Simulation summary

Formula	Space group	Method	Remark	Energy of formation [eV per atom]
CsAgS3	C2/c	LDA	doubtful: it includes the strain energy of another functional's geometry	-0.50
Ca2CdO3	#164	HSE06	-	-2.39
B4Ir4La	#86	r2SCAN+SOC	doubtful: it includes the strain energy of another functional's geometry	-0.62
ordered Ga0.4Al0.6P0.5Sb0.5	#8	HSE06	-	-0.36